Computed values

formula; symmetry; system; method; result; observed
Na3LaTa4O12F2; R-3m, #166; -; r²SCAN; "G-modulus 97 GPa; Young's modulus of elasticity 238 GPa"; -
β-vanadium(V) oxide; -; Sn_{V}; the study of a defect (r2SCAN+rVV10, along one configuration coordinate); "defect emission linewidth (FWHM) at T = 300 K 0.58 eV; total Huang-Rhys (HR) factor of the defect centre 13.9"; -
LiAsN2; Pna21; -; r²SCAN; E_form -0.25 eV per atom; -
(132) Rh6AuIn5 surface; Cmmm, #65; -; r²SCAN; E_surf 1.42 J m⁻²; -
ordered CuInSe1.5S0.5; C2, #5; -; r2SCAN+rVV10; "density 5.57 g/cm^3; decomposition energy ΔE_d (compound minus competing phases) 2 meV per atom; cohesive energy 3.65 eV per atom"; -
B2 NiAl; Pm-3m; (110) surface; r²SCAN; E_ad of F using r²SCAN -0.907 eV; -
Nb4NiBi2; I4/mcm; -; r²SCAN; "elongation of the equilibrium crystal shape 1.93; particle flatness (Wulff model) 1; area fraction of the dominant facet family in the Wulff shape 70.5 %; weighted surface energy γ̄ (Wulff shape) 1.03 J m⁻²; E_form (5 nm NP) 0.100 eV per atom; Wadell sphericity of the Wulff polyhedron 0.84"; -
Pr2MnN3; Immm, #71; -; r2SCAN+rVV10; volume 14.6 Å³ per atom; -
(012) MnCo3B4 surface; Pm, #6; -; r²SCAN; "E_ad of H using r²SCAN -0.392 eV; r2SCAN-calculated adsorption energy E_ads for CO -1.24 eV; E_ads(H) − E_ads(CO) (r²SCAN) 0.85 eV"; -
BaAuO2; C2/m, #12; -; r²SCAN; E_form -1.63 eV per atom; -
harmunite (calcium ferrite); -; -; r2SCAN+U+rVV10; net magnetic moment μ 0.00 μ_B/atom; -
CdAsP; I212121; -; HSE06; "calculated direct band gap 1.76 eV; calculated E_gap with SO coupling 1.15 eV"; -
(100) Ba3GaO surface; Pm-3m, #221; -; r²SCAN; E_surf 0.43 J m⁻²; -
Ru4ZnP2; Pnma, #62; -; r²SCAN; bulk elastic modulus 250 GPa; -
Th2S3-type Ti2O3; Pnma; -; r2SCAN+rVV10; E_form -3.24 eV per atom; Ti2O3 (β, R-3c): formation enthalpy = -1520.9 kJ/mol (298 K)
ZrTi2Ga5; I4/mmm; (116) surface; r²SCAN; WF 4.23 eV; -
ordered CuGa0.5Al0.5SeS; C2, #5; -; r²SCAN; "density 4.62 g/cm^3; decomposition energy ΔE_d (compound minus competing phases) 30 meV per atom; cohesive energy 3.89 eV per atom"; -
orthorhombic calcium zirconate; -; -; r²SCAN; "elongation of the equilibrium crystal shape 1.04; particle flatness (Wulff model) 1.011; area fraction of the dominant facet family in the Wulff shape 43 %; weighted surface energy γ̄ (Wulff shape) 1.36 J m⁻²; E_form (5 nm NP) -3.455 eV per atom; Wadell sphericity of the Wulff polyhedron 0.94"; -
Pt2Ga2Al; P-3m1; interstitial B; r²SCAN; "binding energy E_b of one inserted B atom -2.56 eV; partial atomic volume of a single added B atom 12.7 Å3; total magnetic moment of the cell with one extra B atom relative to the pristine cell 0.00 μ_B"; -
Ba5Bi2O2; P4/mmm, #123; -; r2SCAN+rVV10; volume 33.9 Å³ per atom; -
NiAs-type PtSn; -; -; r2SCAN+rVV10; "density 12.95 g/cm^3; decomposition energy ΔE_d (compound minus competing phases) -83 meV per atom; cohesive energy 5.35 eV per atom; total DOS at the Fermi energy 0.34 per eV per atom"; density = 13.18 g/cm³ (niggliite, nickeline group)
Ca2Pd2In; C2/c, #15; -; r2SCAN+rVV10; bulk elastic modulus 66 GPa; -
Zr3TaN2; Cmcm; (112) surface; r²SCAN; E_surf 2.36 J m⁻²; -
AgCu7In8Te16; I-4, #82; -; HSEsol; volume 29.8 Å³ per atom; -
Sc3CoC4; Immm, #71; -; r²SCAN; E_form -0.53 eV per atom; -
LaB12 (lanthanum dodecaboride); Fm-3m, #225; -; r²SCAN; "G-modulus 203 GPa; Young's modulus of elasticity 464 GPa"; -
Mg2Ir5SiB2; P4/mbm; -; PBEsol; "G-modulus 125 GPa; Young's modulus of elasticity 322 GPa"; -
CuIn3Se5; P1; -; HSE06; net magnetic moment μ 0.00 μ_B/atom; -
BaGa2SiS6; P1, #1; -; HSE06+D3; E_form -1.24 eV per atom; -
Zn2Fe3CrO8; R-3m, #166; neutral V_{Fe}; r2SCAN+U; net magnetic moment of the vacancy supercell relative to the pristine supercell -3.98 μ_B; -
(010) ordered InSb0.25P0.75 surface; Amm2, #38; -; r2SCAN+rVV10; E_surf 0.69 J m⁻²; -
ordered TiGe0.5Si0.5; P21/m, #11; -; r²SCAN; volume 15.3 Å³ per atom; -